Computed values

Task: estimate the r2SCAN+rVV10 result for the reaction Ge-O-H* + ZnEt2 → Ge-O-ZnEt* + C2H6 (next cycle's ligand exchange; following O-H* + GeCl4 → O-GeCl3* + HCl and then O-GeCl3* + H2O → O-GeCl2(OH)* + HCl and then O-GeCl2(OH)* + H2O → O-GeCl(OH)2* + HCl and then O-GeCl(OH)2* + H2O → O-Ge(OH)3* + HCl; the grafted Ge is bonded to one O of the surface) on α-cristobalite SiO2(101) with 4.9 single silanols per nm² (1.63 nm² cell) (remark: not checked against measurements; other bonds change too).
Answer: overall reaction energy ΔE (isolated reactants → isolated products) -1.55 eV, reaction energy ΔEr before product desorption, referenced to the separated reactants -1.87 eV and gaseous product desorption energy 0.33 eV

Q: What does r2SCAN give for an As_O center in α-Al2O3 (N↑ − N↓ equivalent to 0 μB at q = +5 and 1 μB at q = +4) (remark: it has rearranged away from the named sites; an unsure charge correction; such energies were too low in their lab check)?
A: The vertical PL energy, conduction band electron captured by the defect at q = +5 is 4.52 eV, the vertical photoionization energy for electron emission from charge state +4 is 6.96 eV, the Eem for hole capture at q = +4 (vertical, if radiative) is 0.20 eV and the vertical photoionisation energy for hole release from charge state +5 is 2.63 eV.